Calculated properties

Compound	Space group	Case	Method	Remark	Result
CS2	Pa-3	+1.6% biaxial strain in the (001) plane	SCAN	-	calculated lowest direct band-gap energy E_dir 3.764 eV
cubic perovskite BaNbO3	-	at a pressure of 2 GPa	DFT (LDA)	-	DOS within ~0.2 eV of E_F 0.231 states/eV per atom; arithmetic mean of the Voigt and Reuss shear moduli 113.5 GPa; isotropic Young's modulus in the Voigt–Reuss–Hill (VRH) scheme 289.2 GPa; C11 417.8 GPa; C12 110.4 GPa; C44 92.56 GPa
MgBi2O4	C2/m	at the lattice parameters of CdBi2O4	DFT (PBEsol)	doubtful	average electron effective mass 0.54 m_0
Fe2Mn7	P-62m	-	DFT (r2SCAN)	-	volume 10.3 Å^3/atom
CrPd6Au2	C2/m	-	MACE-MPA-0 (machine-learned potential)	without LO-TO splitting	highest optical phonon frequency at Γ 176 cm-1
RePd6Au2	C2/m	(010)-plane biaxial strain: -0.5%	PET-OMat-S (machine-learned potential)	-	strain energy 0.462 meV atom⁻¹; mean biaxial stress (tension positive) -0.939 GPa
C18H10S4	P-1	at a pressure of 4 GPa	SCC-DFTB+LJ (tight binding)	doubtful	harmonic mean of the directional hole effective masses 1.884 m_0
MgHgTe2	Amm2	-	TASK	-	harmonic mean of the directional hole effective masses 0.257 m_0